Computed values

r²SCAN run on am-InGaZnO4, O atom (bonded to 2 In and 1 Zn; 2.97 Å from the defect) at an O vacancy holding one H (charge +1; as H on metal; the missing O was bonded to 2 In, 1 Ga and 1 Zn; nearest metals In at 2.0 Å, Zn at 2.1 Å, Ga at 2.2 Å, In at 2.8 Å and Zn at 3.2 Å) (remark: such values missed their lab check; a learned potential made the glass) finished: ¹⁷O C_Q = 5.50 MHz, electric-field-gradient (EFG) asymmetry η = 0.50